Ti4C3N (No. 166), (11-20) face, 7.6 Å thick film / GGA-PBEsol / mean distance to the nearest neighbour: 2.060 Å / distance between the film's outermost nuclei: 6.086 Å / shortest distance between two atoms: 1.996 Å
CoZnAsBr (R3m), (11-20) surface, 5.3 Å film / GGA-PBEsol / mean distance to the nearest neighbour: 2.310 Å / distance between the film's outermost nuclei: 5.157 Å / shortest distance between two atoms: 2.191 Å
hafnium carbide, (001) slab, thickness ~12 Å, V replacing the outermost Hf atoms / GGA-PBEsol / mean distance to the nearest neighbour: 2.099 Å / height between the outermost atoms: 8.890 Å / distance from a replaced site to the nearest atom of the rest of the film: 1.907 Å
NiIr2Si6 (No. 71), (100) face, 3.9 Å thick film / DFT-LDA / mean distance to the nearest neighbour: 2.312 Å / distance between the film's outermost nuclei: 1.971 Å / shortest distance between two atoms: 2.296 Å
yttrium orthoaluminate (No. 167), (11-20) face, 5.3 Å thick film / GGA-PBE / mean distance to the nearest neighbour: 1.927 Å / distance between the film's outermost nuclei: 4.485 Å / shortest distance between two atoms: 1.814 Å
SnZnS2 (No. 160), ultrathin sheet, 2 ML / rev-vdW-DF2 / mean distance to the nearest neighbour: 2.441 Å / height between the outermost atoms: 12.54 Å / mean spacing of the layers: 7.772 Å
Pt2ZrY (No. 38), (010) face, 7.0 Å thick film / GGA-PBEsol / mean distance to the nearest neighbour: 2.718 Å / distance between the film's outermost nuclei: 5.413 Å / shortest distance between two atoms: 2.654 Å
niobium diselenide (No. 194), ultrathin sheet, 4 ML / PBE+D3(BJ) / mean distance to the nearest neighbour: 2.593 Å / height between the outermost atoms: 22.36 Å / mean spacing of the layers: 6.327 Å
FePt, (110) slab, thickness ~8 Å, Mn replacing the outermost Fe atoms / GGA-PBEsol / mean distance to the nearest neighbour: 2.648 Å / height between the outermost atoms: 5.901 Å / distance from a replaced site to the nearest atom of the rest of the film: 2.667 Å
CdCl2-type CoCl2 (R-3m), sheet, 2 layers / rev-vdW-DF2 / mean distance to the nearest neighbour: 2.415 Å / height between the outermost atoms: 8.457 Å / mean spacing of the layers: 5.766 Å
ordered Mg0.5Cd0.5S0.5Se0.5 (No. 160), (11-20) face, 4.2 Å thick film / GGA-PBEsol / mean distance to the nearest neighbour: 2.428 Å / distance between the film's outermost nuclei: 2.600 Å / shortest distance between two atoms: 2.387 Å
PdPtSi (No. 12), (100) face, 6.5 Å thick film / GGA-PBEsol / mean distance to the nearest neighbour: 2.396 Å / distance between the film's outermost nuclei: 4.538 Å / shortest distance between two atoms: 2.352 Å
LiNb2O5 (Pmmn), (010) surface, 18.2 Å film / GGA-PBEsol / mean distance to the nearest neighbour: 1.913 Å / distance between the film's outermost nuclei: 16.77 Å / shortest distance between two atoms: 1.834 Å
15R-zinc sulfide (No. 160), (11-20) face, 5.8 Å thick film / GGA-PBE / mean distance to the nearest neighbour: 2.294 Å / distance between the film's outermost nuclei: 4.112 Å / shortest distance between two atoms: 2.262 Å
ordered Ga0.25Al0.75Sb (No. 160), (11-20) face, 8.7 Å thick film / GGA-PBEsol / mean distance to the nearest neighbour: 2.654 Å / distance between the film's outermost nuclei: 7.168 Å / shortest distance between two atoms: 2.630 Å
AuAgSn2, (10-10) film, about 7 Å thick, with Pd for the outermost Sn / DFT-LDA / mean distance to the nearest neighbour: 2.630 Å / height between the outermost atoms: 4.178 Å / distance from a replaced site to the nearest atom of the rest of the film: 2.641 Å
InScS3 (P63/mmc), (10-10) surface, 10.8 Å film / GGA-PBE / mean distance to the nearest neighbour: 2.522 Å / distance between the film's outermost nuclei: 9.472 Å / shortest distance between two atoms: 2.385 Å
TiSi (Cmmm), (100) surface, 7.2 Å film / GGA-PBEsol / mean distance to the nearest neighbour: 2.614 Å / distance between the film's outermost nuclei: 5.465 Å / shortest distance between two atoms: 2.582 Å
CdHgZnTe3 (P3m1), (11-20) surface, 4.5 Å film / GGA-PBEsol / mean distance to the nearest neighbour: 2.649 Å / distance between the film's outermost nuclei: 2.901 Å / shortest distance between two atoms: 2.554 Å
ZrHfC2 (R-3m), (10-10) surface, 3.8 Å film / r²SCAN / mean distance to the nearest neighbour: 2.162 Å / distance between the film's outermost nuclei: 2.324 Å / shortest distance between two atoms: 2.138 Å
thallium(I) oxide (No. 166), ultrathin sheet, layer number N = 1 / PBE+D3(BJ) / mean distance to the nearest neighbour: 2.559 Å / height between the outermost atoms: 3.074 Å / lattice constant a: 3.543 Å
PtTiSi (No. 62), (001) face, 14.7 Å thick film / GGA-PBEsol / mean distance to the nearest neighbour: 2.464 Å / distance between the film's outermost nuclei: 13.19 Å / shortest distance between two atoms: 2.367 Å
EuZn2P2 (P-3m1), (11-20) surface, 8.0 Å film / GGA-PBEsol / mean distance to the nearest neighbour: 2.472 Å / distance between the film's outermost nuclei: 6.185 Å / shortest distance between two atoms: 2.352 Å
GeSi4C (Imm2), (010) surface, 7.3 Å film / DFT-LDA / mean distance to the nearest neighbour: 2.126 Å / distance between the film's outermost nuclei: 6.230 Å / shortest distance between two atoms: 1.902 Å
ordered Hf0.5Ti0.5O2 (No. 31), (100) face, 7.8 Å thick film / GGA-PBEsol / mean distance to the nearest neighbour: 1.845 Å / distance between the film's outermost nuclei: 6.200 Å / shortest distance between two atoms: 1.787 Å
Na3ClI2 (No. 164), (11-20) face, 4.4 Å thick film / GGA-PBE / mean distance to the nearest neighbour: 2.841 Å / distance between the film's outermost nuclei: 2.826 Å / shortest distance between two atoms: 2.651 Å
BiSbSeTe2 (Cm), (010) surface, 8.5 Å film / GGA-PBE / mean distance to the nearest neighbour: 2.769 Å / distance between the film's outermost nuclei: 11.43 Å / shortest distance between two atoms: 2.591 Å
Pt3HfSe8 (No. 10), ultrathin sheet, layer number N = 1 / PBE+D3(BJ) / mean distance to the nearest neighbour: 2.536 Å / height between the outermost atoms: 3.213 Å / lattice constant a: 3.715 Å / lattice constant b: 12.45 Å
D019 Co3Nb, (0001) face, 4.1 Å thick film / GGA-PBE / mean distance to the nearest neighbour: 2.445 Å / distance between the film's outermost nuclei: 1.987 Å / shortest distance between two atoms: 2.445 Å
Rh2Ru5 (No. 12), (100) face, 13.2 Å thick film / r²SCAN / mean distance to the nearest neighbour: 2.595 Å / distance between the film's outermost nuclei: 12.32 Å / shortest distance between two atoms: 2.506 Å
Ti2Hf (No. 12), (100) face, 10.6 Å thick film / GGA-PBE / mean distance to the nearest neighbour: 2.848 Å / distance between the film's outermost nuclei: 9.805 Å / shortest distance between two atoms: 2.811 Å
NbHfS4 (No. 10), ultrathin sheet, layer number N = 1 / PBE+D3(BJ) / mean distance to the nearest neighbour: 2.492 Å / height between the outermost atoms: 3.035 Å / lattice constant a: 3.457 Å / lattice constant b: 6.026 Å